Task: estimate the r2SCAN+rVV10 result for the reaction O-H* + TiCl4 → O-TiCl3* + HCl at a full inhibitor layer of butanethiol (bound by BuSH + OH* → C4H9S* + H2O; 2.7 per nm²) on amorphous TiO₂ surface with an OH density of 4.1 nm⁻² (slab cell with a surface area of 1.46 nm²) (remark: not checked against measurements; one patch of a glass that a learned potential made).
Answer: reaction energy (from the separated reactants to the adsorbed products) -0.68 eV